DFT results

With LAK on r2SCAN geometries, we obtain for an O atom (bonded to 3 In; 2.47 Å from the defect) at interstitial H (charge -1; as a hydroxyl; nearest metals Ga at 2.3 Å, In at 2.7 Å, In at 2.7 Å, Zn at 3.1 Å and In at 3.2 Å) in amorphous In-Ga-Zn oxide (In:Ga:Zn = 3:1:2) (remark: such values missed their lab check; a learned potential made the glass; metals trap two of the electrons, and in HSE06 such forms are almost never as stable as charge +1; includes a lasting rearrangement of the glass) a quadrupole coupling C_Q of ¹⁷O of 4.82 MHz.
Calculations on an O atom (bonded to 1 Ga and 3 Zn at 1.94 to 2.11 Å) in amorphous InGaZnO4 (cooled at 270 K/ps) (defect-free, quenched sample 7) with HSE06 on r2SCAN geometries (remark: such values missed their lab check; a learned potential made the glass) yield a quadrupole coupling C_Q of ¹⁷O of -2.50 MHz.
With LAK on r2SCAN geometries, we obtain for an O atom (bonded to 1 In and 2 Ga; 3.11 Å from the defect) at an O vacancy holding two H (charge 0; as two H on metals; the missing O was bonded to 1 In and 3 Zn; nearest metals Zn at 1.8 Å, In at 2.1 Å, Zn at 2.1 Å, Zn at 2.6 Å and Zn at 3.5 Å) in amorphous InGaZnO_x (In/Ga/Zn molar ratio 1/1/2) (remark: such values missed their lab check; a learned potential made the glass) a quadrupole coupling C_Q of ¹⁷O of -3.94 MHz.
Calculations on an O atom (bonded to 4 In and 1 Zn at 2.24 to 2.38 Å) in amorphous InGaZnO_x (In/Ga/Zn molar ratio 3/1/1) (non-defective cell, melt-quench realization 3) with HSE06 on r2SCAN geometries (remark: such values missed their lab check; a learned potential made the glass) yield a quadrupole coupling C_Q of ¹⁷O of -3.06 MHz.
Calculations on an O atom (of a hydroxyl; neighbours Zn at 2.15 Å (which has 5 O), Zn at 2.20 Å (5 O), In at 2.25 Å (5 O), In at 2.61 Å (6 O); H at 0.998 Å; 1.0 Å from the defect) at interstitial H (charge -1; as a hydroxyl; nearest metals Zn at 2.3 Å, Zn at 2.3 Å, Zn at 2.5 Å, In at 2.6 Å and Ga at 2.7 Å) in amorphous InGaZnO_x (In/Ga/Zn molar ratio 5/1/6) with r2SCAN meta-GGA (remark: such values missed their lab check; a learned potential made the glass; it may ionize in a larger cell; metals trap two of the electrons, and in HSE06 such forms are almost never as stable as charge +1; includes a lasting rearrangement of the glass) yield a quadrupole coupling C_Q of ¹⁷O of -4.01 MHz and a field-gradient asymmetry η of 0.62.
Calculations on an O atom (bonded to 3 Ga and 1 Zn at 1.91 to 2.34 Å) in amorphous In-Ga-Zn oxide (In:Ga:Zn = 1:3:6) (defect-free, quenched sample 1) with r2SCAN meta-GGA (remark: such values missed their lab check; a learned potential made the glass) yield a quadrupole coupling C_Q of ¹⁷O of -2.45 MHz and a field-gradient asymmetry η of 0.53.
Calculations on an O atom (bonded to 4 In at 2.11 to 2.57 Å) in amorphous InGaZnO_x (In/Ga/Zn molar ratio 10/1/1) (non-defective cell, melt-quench realization 1) with r2SCAN meta-GGA (remark: such values missed their lab check; a learned potential made the glass) yield a quadrupole coupling C_Q of ¹⁷O of 1.99 MHz and a field-gradient asymmetry η of 0.66.
With HSE06 on r2SCAN geometries, we obtain for an O atom (bonded to 1 In and 2 Ga; 2.76 Å from the defect) at interstitial H (charge -1; as a hydroxyl; nearest metals Ga at 2.2 Å, Zn at 2.2 Å, Ga at 2.5 Å, Zn at 2.6 Å and In at 3.1 Å) in amorphous In-Ga-Zn oxide (In:Ga:Zn = 4:2:3) (remark: such values missed their lab check; a learned potential made the glass; metals trap two of the electrons, and in HSE06 such forms are almost never as stable as charge +1; includes a lasting rearrangement of the glass) a quadrupole coupling C_Q of ¹⁷O of 6.24 MHz.
With LAK on r2SCAN geometries, we obtain for an O atom (bonded to 2 In and 1 Ga; 2.96 Å from the defect) at an O vacancy (charge 0; the missing O was bonded to 3 In and 1 Ga; nearest metals In at 1.3 Å, Ga at 2.0 Å, In at 2.4 Å, In at 2.5 Å and Zn at 3.1 Å) in amorphous InGaZnO_x (In/Ga/Zn molar ratio 1/2/1) (remark: such values missed their lab check; a learned potential made the glass) a quadrupole coupling C_Q of ¹⁷O of 5.37 MHz.
With r2SCAN meta-GGA, we obtain for an O atom (bonded to 2 In, 1 Ga and 1 Zn at 1.83 to 2.35 Å) in amorphous InGaZnO_x (In/Ga/Zn molar ratio 1/1/4) (non-defective cell, melt-quench realization 2) (remark: such values missed their lab check; a learned potential made the glass) a quadrupole coupling C_Q of ¹⁷O of -2.57 MHz and a field-gradient asymmetry η of 0.68.
With HSE06 on r2SCAN geometries, we obtain for an O atom (bonded to 2 In and 1 Ga; 2.85 Å from the defect) at an O vacancy (charge +2; the missing O was bonded to 2 In and 1 Zn; nearest metals Zn at 2.2 Å, In at 2.3 Å, In at 2.7 Å, Zn at 3.2 Å and In at 3.3 Å) in amorphous InGaZnO_x (In/Ga/Zn molar ratio 5/1/3) (remark: such values missed their lab check; a learned potential made the glass) a quadrupole coupling C_Q of ¹⁷O of 5.23 MHz.
Calculations on an O atom (bonded to 1 In and 2 Zn at 1.89 to 2.12 Å) in amorphous InGaZnO_x (In/Ga/Zn molar ratio 2/2/1) (non-defective cell, melt-quench realization 2) with LAK on r2SCAN geometries (remark: such values missed their lab check; a learned potential made the glass) yield a quadrupole coupling C_Q of ¹⁷O of 4.35 MHz.
With r2SCAN meta-GGA, we obtain for an O atom (of a hydroxyl; neighbours Ga at 1.90 Å (which has 4 O), Ga at 2.15 Å (5 O); H at 0.970 Å; 0.97 Å from the defect) at interstitial H (charge +1; as a hydroxyl; nearest metals Ga at 2.4 Å, Ga at 2.6 Å, Ga at 2.6 Å, Ga at 3.1 Å and Ga at 3.4 Å) in Ga₂O₃ in the amorphous state (remark: such values missed their lab check; a learned potential made the glass; includes a lasting rearrangement of the glass; the sign means little, as η is near 1) a quadrupole coupling C_Q of ¹⁷O of -6.15 MHz and a field-gradient asymmetry η of 0.90.
With LAK on r2SCAN geometries, we obtain for an O atom (bonded to 2 Ga and 1 Zn; 3.10 Å from the defect) at an O vacancy holding one H (charge -1; as H on metal; the missing O was bonded to 1 Ga and 2 Zn; nearest metals Zn at 1.8 Å, Zn at 2.1 Å, Zn at 2.7 Å, Zn at 2.7 Å and Ga at 2.9 Å) in amorphous Ga-Zn oxide (Ga:Zn = 1:5) (remark: such values missed their lab check; a learned potential made the glass; metals trap two of the electrons, and in HSE06 such forms are almost never as stable as charge +1) a quadrupole coupling C_Q of ¹⁷O of 4.23 MHz.
With LAK on r2SCAN geometries, we obtain for an O atom (bonded to 4 In at 2.14 to 2.29 Å) in In₂O₃ in the amorphous state (non-defective cell, melt-quench realization 3) (remark: such values missed their lab check; a learned potential made the glass) a quadrupole coupling C_Q of ¹⁷O of -1.81 MHz.
Calculations on an O atom (bonded to 3 In and 1 Zn at 2.05 to 2.25 Å) in amorphous In-Ga-Zn oxide (In:Ga:Zn = 4:1:1) (defect-free, quenched sample 1) with LAK on r2SCAN geometries (remark: such values missed their lab check; a learned potential made the glass) yield a quadrupole coupling C_Q of ¹⁷O of 0.82 MHz.
Calculations on an O atom (bonded to 1 Ga and 2 Zn; 2.95 Å from the defect) at an O vacancy holding one H (charge -1; as H on metal; the missing O was bonded to 2 In, 1 Ga and 1 Zn; nearest metals In at 2.1 Å, Zn at 2.1 Å, Ga at 2.1 Å, In at 2.2 Å and Zn at 3.3 Å) in amorphous InGaZnO_x (In/Ga/Zn molar ratio 2/1/3) with r2SCAN meta-GGA (remark: such values missed their lab check; a learned potential made the glass; metals trap two of the electrons, and in HSE06 such forms are almost never as stable as charge +1; includes a lasting rearrangement of the glass) yield a quadrupole coupling C_Q of ¹⁷O of 2.34 MHz and a field-gradient asymmetry η of 0.45.